DFT results

We ran r2SCAN+rVV10 on single Cs atom on freestanding 1H-phase MoSe2 monolayer with both Se atoms removed from each of two neighbouring columns (at the transition state for crossing the sheet) and found that its d_⊥ from the sheet mid-plane is 1.03 Å, its QTAIM charge of Cs is 0.68 e, its atomic moment of cesium by Hirshfeld analysis is 0.01 μ_B, its total magnetization is 1 μ_B, its nearest-neighbour Cs–Mo distance is 2.99 Å and its nearest-neighbour Cs–Se distance is 3.14 Å.
We ran r2SCAN+rVV10 on single Pb atom on free-standing graphene with a six-atom vacancy (one ring removed) whose 6 edge atoms are each terminated by one F (at the transition state for crossing the sheet) and found that its d_⊥ from the sheet mid-plane is 0.86 Å, its QTAIM charge of Pb is 1.62 e, its atomic moment of lead by Hirshfeld analysis is 0.00 μ_B, its total magnetization is 0.0 μ_B, its nearest-neighbour Pb–F distance is 2.07 Å and its nearest-neighbour Pb–C distance is 2.21 Å.
When one Cs atom on a free-standing 1H-MoTe2 sheet with an isolated Mo vacancy (at the site where it adsorbs) is calculated with r2SCAN+rVV10 (remark: this method missed its lab check), the d_⊥ from the sheet mid-plane is 4.78 Å.
When one In atom on an ideal, vacancy-free InSe ML membrane (freestanding) (at the transition state for crossing the sheet) is calculated with r2SCAN+rVV10, the d_⊥ from the sheet mid-plane is 1.54 Å, the QTAIM charge of In is 0.43 e and the atomic moment of indium by Hirshfeld analysis is 0.09 μ_B.
When one Cs atom on an ideal, vacancy-free InSe ML membrane (freestanding) (at the site where it adsorbs) is calculated with r2SCAN+rVV10 (remark: this method missed its lab check), the d_⊥ from the sheet mid-plane is 5.34 Å.
When one H atom on free-standing graphene with a trivacancy (at the point of landing) is calculated with r2SCAN+rVV10, the absolute height relative to the sheet midplane is 0.01 Å, the QTAIM charge of H is 0.04 e, the local magnetic moment of H (PAW sphere) is 0.00 μ_B, the distance from the guest H to the nearest C atom in the sheet is 1.08 Å, the displacement of the most displaced sheet atom is 0.06 Å and the total spin moment M_s is 0.00 μ_B.
We ran r2SCAN+rVV10 on one Sr atom on free-standing monolayer 1T-TiS2 with two S vacancies, one in each face and as close as they can be (where it lands) (remark: this method missed its lab check) and found that its d_⊥ from the sheet mid-plane is 2.39 Å.
We ran r2SCAN+rVV10 on one Br guest atom on suspended monolayer graphene with a V_2 vacancy in which the 4 rim carbons are replaced by N (translocation transition state) and found that its absolute height relative to the sheet midplane is 0.47 Å, its QTAIM charge of Br is 0.67 e, its local magnetic moment of Br (PAW sphere) is 0.27 μ_B, its distance from the guest Br to the nearest N atom in the sheet is 1.96 Å, its displacement of the most displaced sheet atom is 0.90 Å and its sheet deformation energy is 1.51 eV.
We ran r2SCAN+rVV10 on one Nb atom on a free-standing 1H-MoTe2 sheet with an isolated Mo vacancy (at the lowest-energy site) and found that its d_⊥ from the sheet mid-plane is 0.00 Å, its QTAIM charge of Nb is 1.21 e, its atomic moment of niobium by Hirshfeld analysis is 0.08 μ_B, its total magnetization is 1 μ_B and its nearest-neighbour Nb–Te distance is 2.76 Å.
When one N atom on free-standing monolayer h-BN with a six-atom pore (one ring) whose 6 edge atoms are each terminated by one H (at a site where it displaces an atom of the sheet) is calculated with r2SCAN+rVV10 (remark: bonds of the sheet break open), the absolute height relative to the sheet midplane is 0.54 Å, the radial distance from the surface normal through the defect centre is 1.53 Å, the distance from the guest N to the nearest H atom in the sheet is 1.02 Å and the distance from the guest N to the nearest B atom in the sheet is 1.46 Å.